an O vacancy with 2 N in place of 2 O beside it near the interface of amorphous HfO2 on amorphous InGa3Zn2O8, 0.7 Å into the amorphous InGa3Zn2O8 from interface 1 | HISS (remark: one site in one model; the glass itself may hold the carrier; involves a charge at which two N have bonded as N2 or its anion; the defect moves or rebonds away from this site; a nearby site is lower; a lower state of another sort isn't counted; includes a wider rearrangement of the stack; the same calculation in HSE06 missed its lab check) | (+6/0) charge transition level above the VBM of amorphous InGa3Zn2O8: 3.19 eV
an O vacancy with added N near the interface of amorphous Al2O3 on amorphous InGa3Zn2O8, 0.3 Å into the amorphous InGa3Zn2O8 from interface 1 | HISS (remark: one site in one model; the glass itself may hold the carrier; the passivant doesn't stay bonded at the defect; a nearby site is lower; a lower state of another sort isn't counted; includes a wider rearrangement of the stack; an unsure charge correction; its depth differs with its charge; the same calculation in HSE06 missed its lab check) | (+5/+4) charge transition level above the VBM of amorphous InGa3Zn2O8: 0.82 eV